First-principles data

Q: What does HSE06 + SOC give for the AlAs1−xSbx (x = 0.4375)/InxAl1−xAs (x = 0.3125) interface on a (001) InP substrate?
A: The electron barrier from the first layer into the second is -0.069 eV, the hole barrier from the first layer into the second is 0.225 eV, the theoretical first layer's gap is 1.553 eV and the theoretical second layer's gap is 1.709 eV.

Task: estimate the HSE06 + SOC result for GaAs0.5625P0.4375/AlAs0.3125P0.6875 on AlAs0.3125P0.6875(001).
Answer: electron barrier from the first layer into the second -0.595 eV, hole barrier from the first layer into the second 0.741 eV, theoretical first layer's gap 1.948 eV and theoretical second layer's gap 2.094 eV

Task: estimate the HSE06 + SOC result for the AlAs1−xSbx (x = 0.5625)/AlAs1−xSbx (x = 0.4375) interface on a (001) InAs0.1875P0.8125 substrate.
Answer: electron barrier from the first layer into the second -0.102 eV, hole barrier from the first layer into the second 0.092 eV, theoretical first layer's gap 1.516 eV and theoretical second layer's gap 1.506 eV

Q: What does HSE06 + SOC give for the Hg0.375Cd0.625Se0.75Te0.25/Hg0.125Mg0.875Se0.375Te0.625 interface on a (001) MgSe0.375Te0.625 substrate?
A: The electron barrier from the first layer into the second is 1.167 eV, the hole barrier from the first layer into the second is 0.430 eV, the theoretical first layer's gap is 0.529 eV and the theoretical second layer's gap is 2.126 eV.